Task: estimate the r2SCAN result for interstitial Ti in B4C in Cm (remark: this charge state isn't settled).
Answer: distance from the Ti atom to its nearest neighbour, B (charge 0) 1.94 Å